amorphous InGaZnO4 of low density (4.75 g/cm³), Ga atom (bonded to 4 O; 1.93 Å from the defect) at an O vacancy holding one H (charge +1; as H on metal; the missing O was bonded to 2 In and 1 Ga; nearest metals Ga at 1.9 Å, In at 2.4 Å, In at 2.9 Å, Zn at 3.3 Å and Zn at 4.0 Å)
functional: LAK on r²SCAN geometries
remark: such values missed their lab check; a learned potential made the glass
quadrupole coupling C_Q of ⁷¹Ga: 20.6 MHz